Formula  Symmetry  Functional  Remark  Result
C₁₂H₆F₂N₂O₂  P1̄  r2SCAN+rVV10 shifted to the HSE06 gap  -  refractive index at 589 nm in a direction 26° from the b axis 1.50; n at 589 nm along the indicatrix axis 29° from the crystallographic c axis 1.99; refractive index at 589 nm in a direction 18° from the a axis 2.09
Sc₃MgZn₄  I4/mmm  r²SCAN  -  σ_abs/V for a small spherical nanoparticle in water at λ = 400–700 nm 16 μm²/μm³; σ_abs/V for a small spherical nanoparticle in water at λ = 700–1350 nm 8.0 μm²/μm³
SrBiUO₂  I4mm  r²SCAN  -  cell volume per atom 22.0 Å³/atom
Li5Cu(PO4)2  Pm  HSE  -  calculated min. direct gap 4.57 eV; calculated band gap with SOC 4.15 eV
SrCrSeO₆  C2  r²SCAN  -  energy separation to the next valence band of the same spin 0.20 eV
Sr2CuH6  I4/mmm  r²SCAN  -  L* value 49; CIELAB a* (+ red, − green) 36; b* (CIELAB color) 17; metric chroma C*ab 40
Mg₂Fe₃Sn  R3̄m  r²SCAN  -  iron 3d density of states at the Fermi energy per eV per iron atom 0.88; tin 5s density of states at the Fermi energy per eV per tin atom 0.043; tin 5p density of states at the Fermi energy per eV per tin atom 0.18
AcHSe  P63/mmc  r²SCAN  -  average Bader charge of Ac 2.01 e; average Bader charge of H -0.67 e; average Bader charge of Se -1.34 e
orthorhombic Li₂FeCl₄  Imma  HSE  -  calculated min. direct gap 3.98 eV
HfTiCu2Ge4  P4mm  r²SCAN  -  bare conduction-electron plasma energy Ep 4.29 eV; minimum unscreened plasma energy over polarizations 3.51 eV; ħω of the lowest plasmon 18.04 eV; solar-weighted absorptance of an optically thick sample 41 %; T_vis of a 10 nm film 19 %; width of the photon-energy range with hyperbolic dispersion 0.00 eV
K₂CdPu₃O₁₂  P1̄  r2SCAN+U  -  calculated min. direct gap 1.36 eV; calculated band gap with SOC 1.11 eV
La₂RhPd  Amm2  r²SCAN  metallic, and in good metals electrons carry most of the heat  electronic thermal conductivity LσT at room temperature (Wiedemann–Franz) 23 W/m-K; Pugh ratio (K/G) 4.26; speed of sound (longitudinal) 3.48 km s⁻¹; shear sound velocity 1.47 km s⁻¹; average elastic wave velocity vm 1.66 km s⁻¹; θ_Debye 170 K; κ_min 0.42 W/m-K
K₂MgZn₂Se₄  C2/m  r2SCAN+rVV10  -  bulk modulus B 34 GPa
Mg₃V₅O₄(BO₃)₄  P1  r2SCAN+U  -  average Bader volume of Mg 4.6 Å3; average Bader volume of V 8.3 Å3; average Bader volume of B 1.5 Å3; average Bader volume of O 13.0 Å3
AcRuIrGe₂  I4̄m2  r²SCAN  -  ρλ figure of merit along the worst transport axis 26.7 ×10⁻¹⁶ Ω m²
C4H10Cl4NbS2  P21  r2SCAN+rVV10  -  Nb 4d PDOS per atom integrated over occupied states 3.6; C 2p PDOS per atom integrated over occupied states 3.3; H 1s PDOS per atom integrated over occupied states 0.6; normalized first moment of the occupied H 1s projected density of states about the VBM -6.45 eV; S 3p PDOS per atom integrated over occupied states 4.0; Cl 3p PDOS per atom integrated over occupied states 5.4
NiZnAl₄  I4₁/amd  r²SCAN  -  electric field gradient Vzz at Ni -0.36 ×10²¹ V/m²; electric field gradient asymmetry η at the nickel nucleus 0.00; unsigned quadrupole coupling constant (QCC) of Ni 1.43 MHz; max. NQR freq. (Ni) 0.713 MHz; electric field gradient Vzz at Zn 1.18 ×10²¹ V/m²; electric field gradient asymmetry η at the zinc nucleus 0.00
BaLa5S6  C2/m  r2SCAN+rVV10  -  average Bader volume of Ba 25.3 Å3; average Bader volume of La 22.9 Å3; average Bader volume of S 29.0 Å3
ScMg₃Ag₄  P4/mmm  r²SCAN  -  σ_abs/V for a small spherical nanoparticle in water at λ = 400–700 nm 20 μm²/μm³; σ_abs/V for a small spherical nanoparticle in water at λ = 700–1350 nm 4.7 μm²/μm³
K2PdH2F8  P21/c  r2SCAN shifted to the HSE06 gap  -  zero-frequency electronic refractive index 1.52; electronic part of the relative permittivity (εel) 2.32; real refractive index (589 nm) 1.54; birefringence Δn at long wavelengths 0.030; birefringence at 589 nm 0.033; Abbe number Vd 37
Mn3CrTe4  P-3m1  r²SCAN  -  ρλ figure of merit along the worst transport axis 72.0 ×10⁻¹⁶ Ω m²; spin polarization of the current -100 %
Y₂ScRhGa₃Si₂  Amm2  r²SCAN  -  absorptive part of the interband relative permittivity at 3 eV 19; absorptive part of the interband relative permittivity at 5 eV 9.6
CuGa₂Se₄  P4̄2m  r²SCAN  -  average Bader charge of Cu 0.49 e; average Bader charge of Ga 1.06 e; average Bader charge of Se -0.65 e
MgTa₄Ir₅  P4/mmm  r²SCAN  -  plasma energy ħω_p 6.27 eV; √⟨v_F²⟩ 5.48 ×10⁵ m/s; product of electrical resistivity ρ and carrier mean free path λ 7.96 ×10⁻¹⁶ Ω m²; smallest principal plasma frequency 5.73 eV; max. plasma freq. 6.53 eV; resistivity scaling figure of merit ρλ for the best axis 7.01 ×10⁻¹⁶ Ω m²